Simulation summary

* TaGe (#216): PBEsol mean atomic volume 24.1 A^3/atom
* Ni2Pt2GeSi3 (#6), uniaxial [010] strain of -1.6%: RPBE strain energy 1.281 meV/atom, σ_uniaxial (tensile > 0) -1.892 GPa
* GaAlN2 (P3m1): PBE harmonic mean of the directional hole effective masses 0.723 m0
* Au2BiAlO4 (#164): vdW-DF-cx (remark: doubtful: it includes the strain energy of another functional's geometry) enthalpy of formation -1.20 eV/atom
* CO2 (#15): PBE ρ_calc 3.065 g/cm³, average nearest-neighbour interatomic distance 1.380 Å, unit-cell edge length a 7.211 Å, cell length b 3.936 Å, length of lattice vector c 7.326 Å, conventional-cell β 113.4 ° [experimental value: CO2 (dry ice, Pa-3): density 1560 kg/m³]
* SnZnS2 (P-6m2): optB88-vdW mean atomic volume 27.5 A^3/atom
* NbMoCN (#156), uniaxial [1-100] strain of +1%: PBEsol strain averaged over the two transverse directions -0.274 %
* BiRuO3 (R3m): MACE-MPA-0 (machine-learned potential) (remark: without LO-TO splitting) maximum zone-center phonon frequency (no LO-TO splitting) 552 1/cm
* ScInAlN3 (#44): PBE unit-cell edge length a 3.127 Å, cell length b 4.529 Å, length of lattice vector c 9.403 Å, ρ_calc 5.706 g/cm³, average nearest-neighbour interatomic distance 2.141 Å
* CaMgAsBr (Pmm2), at 3 GPa: LDA mean atomic volume 22.3 A^3/atom
* Nb4AlC3 MAX phase: PBE unit-cell edge length a 3.149 Å, length of lattice vector c 24.31 Å, ρ_calc 6.916 g/cm³, average nearest-neighbour interatomic distance 2.287 Å [experimental value: a = 3.13, c = 24.12 Å, density 6.98 g/cm³]
* BaSrZr2O6 (Fm-3m): WC enthalpy of formation -3.49 eV/atom